Computed values

crystal & case & theory & remark & mean reaction energy (from zero up to this coverage) [eV] \\
\hline
initially bare Cu(100), after adsorbing 1.0 N per nm² & reaction NH3(g) → N(surface) + 3/2 H2(g), 1.01 nm² cell & r2SCAN+rVV10 & this method missed its lab check & 1.17 \\